Computed values

Within r2SCAN meta-GGA, Cu vacancy in CuAl (C2/m) (cell with β = 125°) (remark: this method missed its lab check on diffusion in compounds) is found to have an effective E_f of the defect in stoichiometric material at 300 °C of 0.41 eV.

the Si adatom on Si-terminated A15 Mo3Si(111) (ideal cut, lowest-energy termination) was studied in RPBE (remark: not checked against measurements; this ideal face wouldn't be stable in equilibrium), where its effective formation energy at 300 °C relative to the stoichiometric bulk crystal equals -0.61 eV.

V_Ru-V_Al divacancy in Ru₂Al₃ (I4/mmm, No. 139) was studied in RPBE (remark: the same calculation in r2SCAN missed its lab check on diffusion in compounds; uses lower magnetic states in which it wasn't relaxed), where its effective E_f of the defect in stoichiometric material at 300 °C equals 3.22 eV.

the Zr₃Al(100) surface Al vacancy (L12, Al/Zr-terminated) (top atoms shifted to the lowest form found in the cut's own cell) was studied in r2SCAN meta-GGA (remark: not checked against measurements; uses lower magnetic states in which it wasn't relaxed), where its effective formation energy at 300 °C relative to the stoichiometric bulk crystal equals 1.02 eV.

the Sc vacancy on Al-terminated L12 Al3Sc(210) (ideal cut, lowest-energy termination) was studied in r2SCAN meta-GGA (remark: not checked against measurements; its lowest form is Al vacancy plus Sc vacancy plus Al adatom; a lower form of the defect may exist; this ideal face wouldn't be stable in equilibrium), where its effective formation energy at 300 °C relative to the stoichiometric bulk crystal equals 0.62 eV.

Pd-Al divacancy in PdAl (P213) was studied in RPBE (remark: the same calculation in r2SCAN missed its lab check on diffusion in compounds), where its effective E_f of the defect in stoichiometric material at 300 °C equals 2.86 eV.

the Ti-site vacancy at the Si/Ti-terminated surface of the Mn₅Si₃-type Ti₅Si₃(101̄1) slab (ideal cut, lowest-energy termination) was studied in RPBE (remark: not checked against measurements; uses lower magnetic states in which it wasn't relaxed), where its effective formation energy at 300 °C relative to the stoichiometric bulk crystal equals 0.34 eV.

A Si vacancy in NbSi₂ (P6₂22, No. 180) was studied in r2SCAN meta-GGA (remark: this method missed its lab check on diffusion in compounds), where its effective E_f of the defect in stoichiometric material at 300 °C equals 2.41 eV.

the Al vacancy on Al/V-terminated D022 Al3V(112) (ideal cut) was studied in RPBE (remark: not checked against measurements; its lowest form is V vacancy plus V on Al's site; uses lower magnetic states in which it wasn't relaxed; this ideal face wouldn't be stable in equilibrium), where its effective formation energy at 300 °C relative to the stoichiometric bulk crystal equals 1.14 eV.

Within RPBE, the Al adatom on Zr₄Al₃(101̄1) (P6/mmm, Al/Zr termination) (top atoms shifted to the lowest form found in the cut's own cell) (remark: not checked against measurements; uses lower magnetic states in which it wasn't relaxed) is found to have an effective formation energy at 300 °C relative to the stoichiometric bulk crystal of 0.88 eV.

the Rh-site vacancy at the Si-terminated surface of the MnP-type RhSi(011) slab (ideal cut, lowest-energy termination) was studied in DFT (PBEsol) (remark: not checked against measurements), where its effective formation energy at 300 °C relative to the stoichiometric bulk crystal equals 1.47 eV.

Within RPBE, the Al adatom on the Al/Zr-terminated L1_2 Al₃Zr(111) surface (ideal cut) (remark: not checked against measurements) is found to have an effective formation energy at 300 °C relative to the stoichiometric bulk crystal of 0.87 eV.

the Ti adatom on Si/Ti-terminated C49 TiSi2(130) (ideal cut, lowest-energy termination) was studied in DFT (PBEsol) (remark: not checked against measurements; its lowest form is Ti on Si's site plus Si adatom; may include the magnetism of the slab's underside; uses lower magnetic states in which it wasn't relaxed; this ideal face wouldn't be stable in equilibrium), where its effective formation energy at 300 °C relative to the stoichiometric bulk crystal equals 1.54 eV.

the Si adatom on Si-terminated W5Si3-type W5Si3(101) (top atoms shifted to the lowest form found in the cut's own cell) was studied in DFT (PBEsol) (remark: not checked against measurements; a lower form of the defect may exist), where its effective formation energy at 300 °C relative to the stoichiometric bulk crystal equals 0.29 eV.

Hf on Al's site paired with one Al vacancy in HfAl (Cmcm) was studied in DFT (PBEsol) (remark: the same calculation in r2SCAN missed its lab check on diffusion in compounds), where its effective E_f of the defect in stoichiometric material at 300 °C equals 3.11 eV.

the Hf adatom on Si-terminated C49 HfSi2(021) (top atoms shifted to the lowest form found in the cut's own cell) was studied in RPBE (remark: not checked against measurements; uses lower magnetic states in which it wasn't relaxed), where its effective formation energy at 300 °C relative to the stoichiometric bulk crystal equals 2.20 eV.

atomic Si adsorbed on the Hf/Si-terminated (211) facet of Hf₂Si (structure type CuAl₂) (ideal cut, lowest-energy termination) was studied in RPBE (remark: not checked against measurements; this ideal face wouldn't be stable in equilibrium), where its effective formation energy at 300 °C relative to the stoichiometric bulk crystal equals -0.05 eV.

V_Co-V_Si divacancy in CoSi (P2₁3, No. 198) was studied in DFT (PBEsol) (remark: the same calculation in r2SCAN missed its lab check on diffusion in compounds), where its effective E_f of the defect in stoichiometric material at 300 °C equals 2.97 eV.

atomic Pd(ads) on the Pd/Si-terminated (101̄0) plane of Fe₂P-type Pd₂Si (ideal cut, lowest-energy termination) was studied in r2SCAN meta-GGA (remark: not checked against measurements; the crystal distorts easily, so it may depend on the cell), where its effective formation energy at 300 °C relative to the stoichiometric bulk crystal equals 0.28 eV.

a surface Ca vacancy on R3̄m CaSi₂(112̄0) with Ca/Si termination (top atoms shifted to the lowest form found in the cut's own cell) was studied in RPBE (remark: not checked against measurements; its lowest form is 2 × Si vacancy plus Si on Ca's site plus Si adatom; may not be converged with the cell's size; may depend on the cell's size; uses lower magnetic states in which it wasn't relaxed; this form of the face wouldn't be stable in equilibrium), where its effective formation energy at 300 °C relative to the stoichiometric bulk crystal equals 0.55 eV.

Within DFT (PBEsol), the Ca adatom on the Ca-terminated (010) surface of CrB-type CaSi (ideal cut, lowest-energy termination) (remark: not checked against measurements) is found to have an effective formation energy at 300 °C relative to the stoichiometric bulk crystal of 1.70 eV.

Au vacancy in AuAl (P21/m) (cell with β = 92°) was studied in r2SCAN meta-GGA (remark: this method missed its lab check on diffusion in compounds), where its effective E_f of the defect in stoichiometric material at 300 °C equals 0.75 eV.

Within r2SCAN meta-GGA, the Ni vacancy on Al-terminated D513 Ni2Al3(10-10) (ideal cut, lowest-energy termination) (remark: not checked against measurements; its lowest form is Al vacancy plus Al on Ni's site) is found to have an effective formation energy at 300 °C relative to the stoichiometric bulk crystal of 0.29 eV.

Within DFT (PBEsol), the Pt adatom on Al-terminated fluorite PtAl2(111) (ideal cut, lowest-energy termination) (remark: not checked against measurements; a lower form of the defect may exist) is found to have an effective formation energy at 300 °C relative to the stoichiometric bulk crystal of 1.25 eV.